Within DFT (PBEsol), Ag_5 on bare Si(100)-p(2×2) with tilted (buckled) dimers (not reacted with the substrate) (remark: the same calculation in r2SCAN+rVV10 missed its lab check) is found to have an energy of the heaped or upright form less the flat-lying form of 0.89 eV. molecular O2 at an interstitial site in a-In-Zn-O (In:Zn atomic ratio 1:3) (relative to O2 in the gas phase, Fermi level at the CBM, averaged over positions next to voids) was studied in HSE06 (relaxed in HSE06) (remark: a learned potential made the glass; not checked against measurements, and a related check on crystals missed; without dispersion), where its ΔEf (charge 0) equals 1.65 eV, its ΔEf (charge -1) equals 0.85 eV and its ΔEf (charge -2) equals 0.53 eV. The reaction SiMe3(NMe2) → C5H14NSi* + H* (by C-H scission; SiMe3(NMe2) = (dimethylamino)trimethylsilane) on clean TiC(100) (surface cell area 1.21 nm², p = 10 Pa) was studied in transition-state theory on rev-vdW-DF2//r²SCAN+rVV10 (remark: this method missed its lab check on sticking probabilities; the product can fall back, so it assumes a further step that takes 1 s; with estimated vibrations), where its log10 of the net turnover frequency in s⁻¹ at 150 °C, neglecting competing reactions equals -17.1, its log10 of the net turnover frequency in s⁻¹ at 250 °C, neglecting competing reactions equals -16.9, its log10 of the net turnover frequency in s⁻¹ at 350 °C, neglecting competing reactions equals -16.7 and its log10 of the net turnover frequency in s⁻¹ at 450 °C, neglecting competing reactions equals -16.6. Within ωB97M-V//ωB97X-D3(BJ), gaseous Fe(acac)2⁺ (cation of: bis(acetylacetonato)iron) is found to have a lowest-energy spin multiplicity of 6.